- cubic Mo6RhAg (#200): PET-OMat-S (machine-learned potential) volume 15.7 Å³ per atom
- monoclinic SrInClBr2 (#11): PET-OMAD-S (machine-learned potential) volume 32.7 Å³ per atom
- tetragonal Sn4Pb (#87): DFT (r2SCAN) volume 28.2 Å³ per atom
- BeCd2Te3 (P3m1), -2.4% biaxial strain in the (0001) plane: PBEsol+D3(BJ) volume 27.8 Å³ per atom